According to r2SCAN, Ta₄AuC₂S (P6̄m2) has a density of states at the Fermi energy of 0.28 per eV per atom. According to r2SCAN, VMoGaC (P6₃mc) has a density of states at the Fermi energy of 0.43 per eV per atom. At the r2SCAN level, Bi₂RhS₄ (C2/m) shows a density of states at the Fermi energy of 0.18 per eV per atom. According to r2SCAN, ZrTaNb (I4mm) has a density of states at the Fermi energy of 1.25 per eV per atom.